First-principles data

We ran r²SCAN on the (100) surface of CeVO3 (Pnma) (remark: on (100), next to O and V) and found that its energy barrier for dissociating gaseous H2 on the surface (r²SCAN) is 0.456 eV and its r²SCAN transition state energy for dissociative chemisorption of H2 is 0.46 eV. We ran r²SCAN on a trigonal Pb2GeTeSe2(11-20) slab (P3m1) (remark: on (11−20), next to Ge and Pb) and found that its energy barrier for dissociating gaseous H2 on the surface (r²SCAN) is 1.135 eV, its E_ads(dissociated H2, adjacent fragments, r2SCAN) is 0.97 eV and its r²SCAN transition state energy for dissociative chemisorption of H2 is 1.13 eV. We ran r²SCAN on a tetragonal Mn4N3(001) slab (P4/mmm) (remark: on the second side of (001), next to Mn and N) and found that its energy barrier for dissociating gaseous H2 on the surface (r²SCAN) is 0.873 eV, its r²SCAN transition state energy for dissociative chemisorption of H2 is 0.87 eV and its E_ads(dissociated H2, adjacent fragments, r2SCAN) is 0.72 eV. We ran r²SCAN on a zinc-blende GeSi(110) slab (F-43m) (remark: on (110), nearest to Ge and Si) and found that its energy barrier for dissociating gaseous H2 on the surface (r²SCAN) is 0.235 eV and its r²SCAN transition state energy for dissociative chemisorption of H2 is 0.24 eV. We ran r²SCAN on the (130) surface of AgCdInSe3 (C2221) (remark: on (130), next to In and Se) and found that its energy barrier for dissociating gaseous H2 on the surface (r²SCAN) is 0.773 eV, its E_a(H2* dissociation, r2SCAN) is 0.83 eV, its r²SCAN transition state energy for dissociative chemisorption of H2 is 0.77 eV and its E_ads(dissociated H2, adjacent fragments, r2SCAN) is 0.15 eV. We ran the study of a molecule's splitting in DFT (r²SCAN, on a path from the gas that only a learned potential relaxed) on an orthorhombic Yb4Ni2C5(101) slab (Pmm2) (remark: on the YbNi2 side of (101)) and found that its energy barrier for dissociating gaseous H2 on the surface (r²SCAN) is 0 eV. We ran r²SCAN on a hexagonal Zr7Co3(10-10) slab (P63mc) (remark: on (10−10), with the saddle 0.27 eV below the gas) and found that its energy barrier for dissociating gaseous H2 on the surface (r²SCAN) is 0 eV. When the (111) facet of cubic cobalt (Co) (Fm-3m) is calculated with r²SCAN (remark: on (111)), the energy barrier for dissociating gaseous H2 on the surface (r²SCAN) is 0.05 eV, the r²SCAN transition state energy for dissociative chemisorption of H2 is 0.05 eV and the E_ads(dissociated H2, adjacent fragments, r2SCAN) is -1.26 eV. We ran r²SCAN on a tetragonal MnGaSn(001) slab (I4/mmm) (remark: on (001), next to Ga and Sn) and found that its energy barrier for dissociating gaseous H2 on the surface (r²SCAN) is 0.874 eV, its E_ads(dissociated H2, adjacent fragments, r2SCAN) is 0.18 eV and its r²SCAN transition state energy for dissociative chemisorption of H2 is 0.87 eV. When an orthorhombic YHgCd2(110) slab (Cmcm) is calculated with r²SCAN (remark: on (110), next to Cd and Y), the energy barrier for dissociating gaseous H2 on the surface (r²SCAN) is 0.152 eV, the E_a(H2* dissociation, r2SCAN) is 0.38 eV, the r²SCAN transition state energy for dissociative chemisorption of H2 is 0.15 eV and the E_ads(dissociated H2, adjacent fragments, r2SCAN) is -0.14 eV. When a rock-salt scandium monoxide(100) slab is calculated with r²SCAN (remark: on (100), nearest to Sc), the energy barrier for dissociating gaseous H2 on the surface (r²SCAN) is 0.07 eV. When the (100) surface of Zn2SnSiP4 (I-4) is calculated with r²SCAN (remark: on (100), nearest to Zn), the energy barrier for dissociating gaseous H2 on the surface (r²SCAN) is 0.658 eV and the r²SCAN transition state energy for dissociative chemisorption of H2 is 0.66 eV. We ran r²SCAN on a Zr2InC MAX phase(0001) slab (P63/mmc) (remark: on the Zr side of (0001), nearest to Zr) and found that its energy barrier for dissociating gaseous H2 on the surface (r²SCAN) is 0.12 eV. We ran r²SCAN on the (10-10) surface of Cu3Ge (P63/mmc) (remark: on (10−10), next to Cu) and found that its energy barrier for dissociating gaseous H2 on the surface (r²SCAN) is 0.607 eV, its E_ads(dissociated H2, adjacent fragments, r2SCAN) is 0.13 eV and its r²SCAN transition state energy for dissociative chemisorption of H2 is 0.61 eV. When a monoclinic Cu2HgSiTe2S2(100) slab (C2) is calculated with r²SCAN (remark: on (100), next to Cu and S), the energy barrier for dissociating gaseous H2 on the surface (r²SCAN) is 1.527 eV and the E_ads(dissociated H2, adjacent fragments, r2SCAN) is 1.47 eV. When an orthorhombic ZrMnGe(101) slab (Pnma) is calculated with the study of a molecule's splitting in DFT (r²SCAN, on a path from the gas that only a learned potential relaxed) (remark: on (101)), the energy barrier for dissociating gaseous H2 on the surface (r²SCAN) is 0 eV. When an epsilon-dititanium nitride(110) slab (P42/mnm) is calculated with the study of a molecule's splitting in DFT (r²SCAN, on a path from the gas that only a learned potential relaxed) (remark: on (110)), the energy barrier for dissociating gaseous H2 on the surface (r²SCAN) is 0 eV. When a hexagonal Ti3RhC2(0001) slab (P63/mmc) is calculated with r²SCAN (remark: on the Rh side of (0001), nearest to Rh), the energy barrier for dissociating gaseous H2 on the surface (r²SCAN) is 0.103 eV. When a hexagonal Zr5Sn3N(11-22) slab (P63/mcm) is calculated with the study of a molecule's splitting in DFT (r²SCAN, on a path from the gas that only a learned potential relaxed) (remark: on (11−22)), the energy barrier for dissociating gaseous H2 on the surface (r²SCAN) is 0 eV. We ran the study of a molecule's splitting in DFT (r²SCAN, on a path from the gas that only a learned potential relaxed) on a rhombohedral Ti8C3N2(01-12) slab (R-3m) (remark: on the Ti2C side of (01−12)) and found that its energy barrier for dissociating gaseous H2 on the surface (r²SCAN) is 0 eV. When an orthorhombic Ti3CSb(010) slab (Cmcm) is calculated with r²SCAN (remark: on the first side of (010), with the saddle 0.26 eV below the gas), the energy barrier for dissociating gaseous H2 on the surface (r²SCAN) is 0 eV. We ran the study of a molecule's splitting in DFT (r²SCAN, on a path from the gas that only a learned potential relaxed) on a tetragonal InAlN2(102) slab (I-42d) (remark: on (102)) and found that its energy barrier for dissociating gaseous H2 on the surface (r²SCAN) is 0 eV. When a cubic Zr3V3C(111) slab (Fd-3m) is calculated with r²SCAN (remark: on the Zr side of (111), with the saddle 0.07 eV below the gas), the energy barrier for dissociating gaseous H2 on the surface (r²SCAN) is 0 eV. When a monoclinic Ti5TaC3(010) slab (C2/m) is calculated with the study of a molecule's splitting in DFT (r²SCAN, on a path from the gas that only a learned potential relaxed) (remark: on (010)), the energy barrier for dissociating gaseous H2 on the surface (r²SCAN) is 0 eV.